Simulation summary

| Crystal | Space group | System | Method | Result |
|---|---|---|---|---|
| Ge2S5SbSc | - | sheet, both in-plane lattice constants changed by +1% | RPBE | calculated smallest direct gap 0.906 eV |
| AgBr2K | P-3m1 | at 2 GPa | r2SCAN | lattice constant a 4.194 Å; lattice constant c 7.235 Å; density 4.622 g/cm³; mean distance to the nearest neighbour 2.954 Å; shortest distance from K to its first shell of neighbours 3.178 Å; longest distance from K to its first shell of neighbours 3.617 Å |